Formula & System & Functional & Newly formed La–Br bond distance in the product state [angstrom] \\
\hline
adsorbate-free hexagonal La$_{2}$O$_{3}$(0001) & etch step *La + *OH + HBr(g) → *La-Br + H2O(g) (HBr turning OH into H2O; once the site has reacted with 1 HBr), cell area 1.20 nm² & r²SCAN+rVV10 & 3.11 \\